Computed values

Calculations on TaNb2P3 (I4/mmm, tetragonal) with DFT (PBEsol) yield a ΔHf of -0.6 eV atom⁻¹.

With DFT (PBE), we obtain for BaSnN2C2S2Cl2 (Pm, monoclinic) (+1.6% biaxial strain in the (001) plane, other dimensions held) (remark: doubtful) a direction-averaged hole mass mh (harmonic mean) of 1.107 m₀.

Calculations on Cs2In2Br3F3 (R3m, rhombohedral) (+3.6% biaxial strain in the (0001) plane) with DFT (PBE) yield a me* of 0.70 m₀.

Calculations on InAl5N6 (Cm, monoclinic) (-0.5% uniaxial strain along [100]) with PBEsol+D3(BJ) yield a direction-averaged hole mass mh (harmonic mean) of 0.857 m₀.

With DFT (PBEsol), we obtain for IrCuAl2 (P4/mmm, tetragonal) (at 8 GPa) a relative volume variation of -3.950 %.

With MACE-MPA-0+D3(BJ) (machine-learned potential), we obtain for Li2GeS3 (Cmc2_1, orthorhombic) a bulk modulus B0 of 40 GPa.

Calculations on 4H-ZnS (P6_3mc, hexagonal) (+1.2% biaxial strain in the (0001) plane) with Stillinger-Weber (force field) yield a strain energy Es of 1.626 meV atom⁻¹ and an average in-plane stress (tensile positive) of 1.091 GPa.

Calculations on a two-dimensional (2D) nanosheet of HfSn3Se6S2 (+1.5% biaxial strain in its plane) with optB86b-vdW yield an electron affinity (EA) of 6.0 eV.